Simulation summary

With transition-state theory on optB88-vdW//r²SCAN+rVV10, we obtain for the reaction [CH3O3S]* + Mo(CO)6 → [CH3O3S]Mo(CO)5* + CO at a full inhibitor layer of methanesulfonic acid (bound by MeSO3H + NH2* → CH3SO3* + NH3; 3.4 per nm²), less one molecule per cell, on amorphous Si3N4 with surface densities of 4.3 NH2 and 4.3 NH per nm² (1.16 nm² cell, gas at 10 Pa) (remark: not checked against measurements; its edge-sharing tetrahedra may be unusually reactive; one patch of a glass that a learned potential made; the slab has a lower form; with estimated vibrations) a log10(net TOF / s⁻¹) at 150 °C, without competing reactions of -9.8, a log10(net TOF / s⁻¹) at 250 °C, without competing reactions of -7.9 and a log10(net TOF / s⁻¹) at 350 °C, without competing reactions of -6.5.

With transition-state theory on r²SCAN+rVV10, we obtain for the reaction C6H6O3P* + H* → C6H6 + HO3P* at a full inhibitor layer of phenylphosphonic acid (bound by PhPO3H2 + OH* → PC6H6O3* + H2O; 3.6 per nm²) on amorphous Al2O3 with 7.2×10¹⁴ OH/cm² (1.11 nm² cell) (remark: this method missed its lab check on layers' densities and losses; a higher saddle may lie on the way; one patch of a glass that a learned potential made; the loss may only thin the layer; the slab has a lower form) a log10(net TOF / s⁻¹) at 150 °C, without competing reactions of -18.1, a log10(net TOF / s⁻¹) at 250 °C, without competing reactions of -12.2, a log10(net TOF / s⁻¹) at 350 °C, without competing reactions of -8.1 and a log10(net TOF / s⁻¹) at 450 °C, without competing reactions of -5.2.

With transition-state theory on optB88-vdW//r²SCAN+rVV10, we obtain for the reaction O-H* + RuCpEt(CO)2 → O-RuEt(CO)2* + CpH (RuCpEt(CO)2 = dicarbonyl(cyclopentadienyl)(ethyl)ruthenium) at a full inhibitor layer of (dimethylamino)trimethylsilane (bound by SiMe3(NMe2) + H* → SiC3H9* + C2H7N; 2.8 per nm²) on amorphous SiO2 with 4.1×10¹⁴ OH/cm² (1.45 nm² cell, gas at 10 Pa) (remark: not checked against measurements; a higher saddle may lie on the way; an unconfirmed saddle; one patch of a glass that a learned potential made; the separated products may be too high; the slab has a lower form; with estimated vibrations) a log10(net TOF / s⁻¹) at 150 °C, without competing reactions of -30.1, a log10(net TOF / s⁻¹) at 250 °C, without competing reactions of -24.7 and a log10(net TOF / s⁻¹) at 350 °C, without competing reactions of -21.1.

With transition-state theory on optB88-vdW//r²SCAN+rVV10, we obtain for the reaction Hf(OtBu)4 → C16H35HfO4* + H* (by C-H scission; Hf(OtBu)4 = tetrakis(tert-butoxo)hafnium) at a full inhibitor layer of pyridine (bound by pyridine → pyridine*; 2.5 per nm²), less one molecule per cell, on bare Ru(0001) (1.57 nm² cell, gas at 10 Pa) (remark: not checked against measurements; assumes that the H is carried off; with estimated vibrations) a log10(net TOF / s⁻¹) at 150 °C, without competing reactions of 0.2, a log10(net TOF / s⁻¹) at 250 °C, without competing reactions of -0.9 and a log10(net TOF / s⁻¹) at 350 °C, without competing reactions of -1.6.

Calculations on the reaction O-H* + Hf(NMe2)4 → O-Hf(NMe2)3* + HNMe2 (Hf(NMe2)4 = tetrakis(dimethylamido)hafnium) at a full inhibitor layer of hexamethyldisilazane (bound by SiMe3(NHSiMe3) + H* → SiC3H9* + SiC3H11N; 2.5 per nm²) on amorphous HfO2 with 6.7×10¹⁴ OH/cm² (1.19 nm² cell, gas at 10 Pa) with transition-state theory on HSE06-D3(BJ)//r²SCAN+rVV10 (remark: not checked against measurements; a surface atom is drawn up, over an unknown barrier; one patch of a glass that a learned potential made; the top may be a constrained point on the way into the layer; with estimated vibrations) yield a log10(net TOF / s⁻¹) at 150 °C, without competing reactions of -13.6, a log10(net TOF / s⁻¹) at 250 °C, without competing reactions of -12.1 and a log10(net TOF / s⁻¹) at 350 °C, without competing reactions of -11.0.

With transition-state theory on r²SCAN+rVV10, we obtain for the reaction HfCp(NMe2)3 → C11H22HfN3* + H* (by C-H scission; HfCp(NMe2)3 = (cyclopentadienyl)tris(dimethylamido)hafnium) at a full inhibitor layer of ethanethiol (bound by EtSH → C2H5S* + ½ H2; 6.1 per nm²) on bare W(110) (1.48 nm² cell, gas at 10 Pa) (remark: not checked against measurements; a product has no bond to the surface, and might desorb; an unconfirmed saddle; with estimated vibrations) a log10(net TOF / s⁻¹) at 150 °C, without competing reactions of -32.2, a log10(net TOF / s⁻¹) at 250 °C, without competing reactions of -27.4 and a log10(net TOF / s⁻¹) at 350 °C, without competing reactions of -24.1.

Calculations on the reaction AlMe2(OiPr) → AlMe2* + OiPr* (AlMe2(OiPr) = isopropoxodimethylaluminium) on pristine (100) surface of TiN (1.16 nm² cell, gas at 10 Pa) with transition-state theory on rev-vdW-DF2//r²SCAN+rVV10 (remark: this method missed its lab check on sticking probabilities; a structure isn't fully relaxed; the product can fall back, so it assumes a further step that takes 1 s; with estimated vibrations) yield a log10(net TOF / s⁻¹) at 150 °C, without competing reactions of -17.0, a log10(net TOF / s⁻¹) at 250 °C, without competing reactions of -13.9, a log10(net TOF / s⁻¹) at 350 °C, without competing reactions of -11.8 and a log10(net TOF / s⁻¹) at 450 °C, without competing reactions of -10.4.